We ran r²SCAN+rVV10 shifted to the HSE06 gap on C7H6N6O6 in P-1, triclinic and found that its n(0) is 1.99, its ε∞ is 3.95, its refractive index at 589 nm is 2.18, its birefringence Δn at long wavelengths is 0.709, its Δn at 589 nm is 1.013 and its Abbe's number is 4.3.
When CoMnBr4 in C2/m, monoclinic is calculated with r²SCAN+U+rVV10 shifted to the HSE06 gap, the n(0) is 1.98, the ε∞ is 3.91, the refractive index at 589 nm is 2.03, the birefringence Δn at long wavelengths is 0.051, the Δn at 589 nm is 0.055 and the Abbe's number is 27.
We ran r²SCAN+rVV10 shifted to the HSE06 gap on CaLaCuTeSe2 in Cmcm, orthorhombic and found that its n(0) is 2.66, its ε∞ is 7.10, its refractive index at 589 nm is 2.99, its birefringence Δn at long wavelengths is 0.064, its Δn at 589 nm is 0.041 and its absorption threshold for vertical transitions at α = 1 μm⁻¹ is 2.31 eV.
When KNaYCl5 in C2/c is calculated with r²SCAN+rVV10 shifted to the HSE06 gap, the n(0) is 1.62, the ε∞ is 2.62, the refractive index at 589 nm is 1.64, the birefringence Δn at long wavelengths is 0.021, the Δn at 589 nm is 0.022 and the Abbe's number is 42.
When La4N2Se2S in C2/m is calculated with r²SCAN shifted to the HSE06 gap, the n(0) is 2.58, the ε∞ is 6.63, the refractive index at 589 nm is 2.82, the birefringence Δn at long wavelengths is 0.104, the Δn at 589 nm is 0.126 and the absorption threshold for vertical transitions at α = 1 μm⁻¹ is 2.21 eV.
We ran r²SCAN shifted to the HSE06 gap on PbPu(BO3)2 in R-3, rhombohedral and found that its n(0) is 1.97, its ε∞ is 3.89, its refractive index at 589 nm is 2.04, its birefringence Δn at long wavelengths is 0.058, its Δn at 589 nm is 0.065 and its absorption threshold for vertical transitions at α = 1 μm⁻¹ is 2.72 eV.
We ran r²SCAN+U shifted to the HSE06 gap on CrSiF6 in P-1, triclinic and found that its n(0) is 1.42, its ε∞ is 2.01, its refractive index at 589 nm is 1.42, its birefringence Δn at long wavelengths is 0.012, its Δn at 589 nm is 0.012 and its Abbe's number is 100.
When C8H6F3NO in P-1, triclinic is calculated with r²SCAN+rVV10 shifted to the HSE06 gap, the n(0) is 1.72, the ε∞ is 2.95, the refractive index at 589 nm is 1.76, the birefringence Δn at long wavelengths is 0.361, the Δn at 589 nm is 0.409 and the Abbe's number is 22.
We ran r²SCAN shifted to the HSE06 gap on CsRbPdF4 in Pmmm, orthorhombic and found that its n(0) is 1.52, its ε∞ is 2.31, its refractive index at 589 nm is 1.53, its birefringence Δn at long wavelengths is 0.028, its Δn at 589 nm is 0.030 and its Abbe's number is 52.
We ran r²SCAN+U+rVV10 shifted to the HSE06 gap on K3AgMn2Cl8 in P-3m1, trigonal and found that its n(0) is 1.67, its ε∞ is 2.79, its refractive index at 589 nm is 1.70, its birefringence Δn at long wavelengths is 0.040, its Δn at 589 nm is 0.042 and its Abbe's number is 36.
We ran r²SCAN shifted to the HSE06 gap with spin–orbit coupling on FrRb2At3 in P-3m1, trigonal and found that its n(0) is 1.82, its ε∞ is 3.32, its refractive index at 589 nm is 1.90, its birefringence Δn at long wavelengths is 0.006, its Δn at 589 nm is 0.008 and its Abbe's number is 13.
When LiGa2NbO6 in C2/c, monoclinic is calculated with r²SCAN shifted to the HSE06 gap, the n(0) is 1.96, the ε∞ is 3.84, the refractive index at 589 nm is 2.00, the birefringence Δn at long wavelengths is 0.137, the Δn at 589 nm is 0.152 and the Abbe's number is 32.
We ran r²SCAN shifted to the HSE06 gap on AgIrS2 in P2/c, monoclinic and found that its n(0) is 3.22, its ε∞ is 10.4, its refractive index at 589 nm is 3.97, its birefringence Δn at long wavelengths is 0.123, its Δn at 589 nm is 0.333 and its absorption threshold for vertical transitions at α = 1 μm⁻¹ is 1.79 eV.
We ran r²SCAN+U shifted to the HSE06 gap on BaMnB2O5 in P21/c, monoclinic and found that its n(0) is 1.71, its ε∞ is 2.93, its refractive index at 589 nm is 1.73, its birefringence Δn at long wavelengths is 0.040, its Δn at 589 nm is 0.041 and its Abbe's number is 54.
We ran r²SCAN shifted to the HSE06 gap on calcite-type aluminium orthoborate and found that its n(0) is 1.71, its ε∞ is 2.92, its refractive index at 589 nm is 1.72, its birefringence Δn at long wavelengths is 0.067, its Δn at 589 nm is 0.069 and its Abbe's number is 93.
When RbKPb2Sb2 in P3m1, trigonal is calculated with r²SCAN shifted to the HSE06 gap with spin–orbit coupling, the n(0) is 3.79, the ε∞ is 14.4, the refractive index at 589 nm is 3.68, the birefringence Δn at long wavelengths is 0.932, the Δn at 589 nm is 1.145 and the absorption threshold for vertical transitions at α = 1 μm⁻¹ is 0.36 eV.
When CrO(PO4) in P-1, triclinic is calculated with r²SCAN+U+rVV10 shifted to the HSE06 gap, the n(0) is 2.22, the ε∞ is 4.91, the refractive index at 589 nm is 2.69, the birefringence Δn at long wavelengths is 0.453, the Δn at 589 nm is 0.876 and the absorption threshold for vertical transitions at α = 1 μm⁻¹ is 1.93 eV.
We ran r²SCAN+rVV10 shifted to the HSE06 gap on C8H12O2 in P21, monoclinic and found that its n(0) is 1.66, its ε∞ is 2.77, its refractive index at 589 nm is 1.69, its birefringence Δn at long wavelengths is 0.238, its Δn at 589 nm is 0.272 and its Abbe's number is 33.
We ran r²SCAN shifted to the HSE06 gap on KNa3F4 in Cmmm and found that its n(0) is 1.36, its ε∞ is 1.84, its refractive index at 589 nm is 1.36, its birefringence Δn at long wavelengths is 0.001, its Δn at 589 nm is 0.001 and its Abbe's number is 99.
When ZnMn2SnO6 in R3, rhombohedral is calculated with r²SCAN+U shifted to the HSE06 gap, the n(0) is 2.62, the ε∞ is 6.84, the refractive index at 589 nm is 3.11, the birefringence Δn at long wavelengths is 0.006, the Δn at 589 nm is 0.753 and the absorption threshold for vertical transitions at α = 1 μm⁻¹ is 1.66 eV.
When K3PmDy2S6 in C2/m, monoclinic is calculated with r²SCAN+rVV10 shifted to the HSE06 gap, the n(0) is 2.16, the ε∞ is 4.68, the refractive index at 589 nm is 2.27, the birefringence Δn at long wavelengths is 0.109, the Δn at 589 nm is 0.138 and the Abbe's number is 15.
We ran r²SCAN+rVV10 shifted to the HSE06 gap on Na2USn2S6 in C2/m, monoclinic and found that its n(0) is 2.87, its ε∞ is 8.22, its refractive index at 589 nm is 3.54, its birefringence Δn at long wavelengths is 0.711, its Δn at 589 nm is 1.467 and its absorption threshold for vertical transitions at α = 1 μm⁻¹ is 1.77 eV.
We ran r²SCAN+rVV10 shifted to the HSE06 gap on Fr2AgSbI6 in Fm-3m, cubic and found that its n(0) is 2.63, its ε∞ is 6.92, its refractive index at 589 nm is 3.74, its absorption threshold for vertical transitions at α = 1 μm⁻¹ is 2.01 eV, its calculated onset energy in excess of the band gap Eg is 1.15 eV and its absorption threshold for vertical transitions at α = 10 μm⁻¹ is 2.01 eV.
When K4RaU3O12 in R-3m, rhombohedral is calculated with r²SCAN shifted to the HSE06 gap, the n(0) is 1.91, the ε∞ is 3.65, the refractive index at 589 nm is 1.96, the birefringence Δn at long wavelengths is 0.023, the Δn at 589 nm is 0.024 and the Abbe's number is 26.